First-principles data

[r2SCAN meta-GGA] HfTi₃N₄(100) surface [I4/mmm]: surface energy γ = 1.49 J/m2
[r²SCAN+rVV10] orthorhombic silicon disulfide(120) surface: surface energy γ = 0.12 J/m2
[r2SCAN meta-GGA] frankdicksonite (barium fluoride), (110) surface: surface energy γ = 0.46 J/m2 [measured: BaF2 (Fm-3m): surface energy 0.28 J/m² (single crystal, solid-vapour)]
[r2SCAN meta-GGA] NbV₇S₁₄(011̄1) surface [P3̄]: surface energy γ = 0.49 J/m2
[r2SCAN meta-GGA] Fe₃Ga₂(201̄) surface [C2/m]: surface energy γ = 1.60 J/m2
[r²SCAN+rVV10] rhombohedral bismuth triselenide(0001) surface [R3̄m]: surface energy γ = 0.15 J/m2
[r2SCAN meta-GGA] MgZn2-type KAu₂(101̄0) surface: surface energy γ = 0.43 J/m2
[r2SCAN meta-GGA] PbPa₂O₆(101) surface [Immm]: surface energy γ = 0.62 J/m2